r²SCAN-D4//ωB97X-D3(BJ) gives the gas-phase electron-impact dissociative ionization e + GeH2I → GeHI⁺ + H + 2e (remark: not checked against measurements) a reaction threshold energy from thermochemistry at 0 K of 10.85 eV.

ωB97M-V//ωB97X-D3(BJ) gives the gas-phase dissociative electron attachment e⁻ + GeCl2(NEt2) → GeCl(NEt2) + Cl⁻ (remark: not checked against measurements) a reaction threshold energy from thermochemistry at 0 K of -1.63 eV.

ωB97M-V//ωB97X-D3(BJ) predicts that the gas-phase dissociative ionization e⁻ + Mo(NtBu)2(NMe2) → Mo(NtBu)(NMe2)⁺ + NtBu + 2 e⁻ (remark: not checked against measurements; a ground state's spin is unsure) has a reaction threshold energy from thermochemistry at 0 K of 11.01 eV.

CCSD(T)//ωB97X-D3(BJ) gives gas-phase negative ion formation via e⁻ + RuOBr4 → RuBr4⁻ + O (remark: not checked against measurements; a large triples correction; a ground state's spin is unsure) a reaction threshold energy from thermochemistry at 0 K of -0.42 eV.

ωB97M-V//ωB97X-D3(BJ) gives the gas-phase dissociative ionization e⁻ + RhCp(NCMe) → RhCp + MeCN⁺ + 2 e⁻ (NCMe: acetonitrile) (remark: not checked against measurements) a reaction threshold energy from thermochemistry at 0 K of 12.84 eV.

PBE0-D3(BJ)//ωB97X-D3(BJ) gives gas-phase negative ion formation via e⁻ + SbH2I → SbH2⁻ + I (remark: not checked against measurements) a reaction threshold energy from thermochemistry at 0 K of 0.86 eV.

ωB97M-V//ωB97X-D3(BJ) gives the gas-phase dissociative electron attachment e⁻ + ZnPh2 → ZnPh + Ph⁻ (remark: not checked against measurements) a reaction threshold energy from thermochemistry at 0 K of 2.45 eV.

ωB97M-V//ωB97X-D3(BJ) gives the gas-phase dissociative ionization e⁻ + HfCp(OMe)2 → HfCp(OMe) + OCH3⁺ (rearranged) + 2 e⁻ (remark: not checked against measurements; spin-contaminated) a reaction threshold energy from thermochemistry at 0 K of 12.08 eV.

PBE0-D3(BJ)//ωB97X-D3(BJ) gives the WCl5⁻ + NH2⁺ ion-pair channel of gas-phase WCl5(NH2) under electron impact (remark: not checked against measurements) a reaction threshold energy from thermochemistry at 0 K of 10.05 eV.

B2GP-PLYP-D3(BJ)//ωB97X-D3(BJ) gives C2Cl4(g) + e⁻ → CCl2⁻(g) + CCl2(g) (parent molecule: tetrachloroethylene) (remark: not checked against measurements) a reaction threshold energy from thermochemistry at 0 K of 3.44 eV.

r²SCAN-D4//ωB97X-D3(BJ) predicts that the gas-phase ion-pair formation e⁻ + GaMe2(OSiH3) → GaMe(OSiH3)⁺ + CH3⁻ + e⁻ (remark: not checked against measurements) has a reaction threshold energy from thermochemistry at 0 K of 9.83 eV.

r²SCAN-D4//ωB97X-D3(BJ) predicts that the polar dissociation of an isolated WSF2 molecule to WF2⁺ and S⁻ by electron impact (remark: not checked against measurements) has a reaction threshold energy from thermochemistry at 0 K of 11.87 eV.